r²SCAN gives La4Ru4Si3Ge (I4mm, no. 107) (at 1 GPa) a volume per atom of 21.4 Å³/atom.
r²SCAN gives BaSr2CaSe4 (P2/m, no. 10) (-3% uniaxial strain along [100]) a volume per atom of 30.8 Å³/atom.
HSE predicts that Mg4ZnSe5 (R3m, no. 160) (at 3 GPa) has a volume per atom of 24.4 Å³/atom.
GGA-PBEsol predicts that BaScGeF (P4/nmm, no. 129) has a volume per atom of 24.4 Å³/atom.
PET-OMat-S (machine-learned potential) predicts that La4Se3SCl4 (Pm) (+1.2% biaxial strain in the (001) plane) has a volume per atom of 25.5 Å³/atom.
SG4 predicts that Mg2Au2Ga (C2/m, no. 12) has a volume per atom of 18.6 Å³/atom.
GGA-PBEsol predicts that TiRu2CN2 (Cm, no. 8) has a volume per atom of 10.2 Å³/atom.
LDA predicts that KMgTlF4 (I4mm, no. 107) has a volume per atom of 14.4 Å³/atom.